First-principles data

Calculations on tetragonal Ni₅PSn (#123) with SevenNet-l3i5 (machine-learned potential) yield a shear modulus (Hill average) of 57.18 GPa, a Young's modulus (Hill average) of 155.1 GPa, an elastic constant C11 of 247.2 GPa, an elastic constant C12 of 151.3 GPa, an elastic constant C13 of 144.5 GPa and an elastic constant C33 of 242.6 GPa.